The (100) surface of AgAl (space group P2/m) (13.5 Å film) was studied in PBEsol+D3(BJ), where its density of states within about 0.2 eV of the Fermi level equals 0.342 states/eV per atom.